First-principles data

Within harmonic transition-state theory on optB88-vdW//rev-vdW-DF2, the surface reaction CH2OH(a) → HCHO(a) + H(a) on the Si termination of hexagonal MoSi2(10-11) (remark: the same calculation in rev-vdW-DF2 missed its lab check on barriers) is found to have a log10 of the backward rate constant in s⁻¹ (300 °C, per site at unit coverages) of -0.6.